Calculated properties

| formula | system | theory | remark | quadrupole coupling C_Q of ⁷¹Ga [MHz] |
|---|---|---|---|---|
| amorphous InGaZnO<sub>4</sub> quenched at 3 K/ps | Ga atom (bonded to 5 O; 2.94 Å from the defect) at an O vacancy holding one H (charge +1; as H on metal; the missing O was bonded to 3 In; nearest metals In at 1.9 Å, In at 2.2 Å, In at 2.3 Å, Ga at 2.9 Å and Ga at 3.5 Å) | HSE06 on r²SCAN geometries | such values missed their lab check; a learned potential made the glass | -9.5 |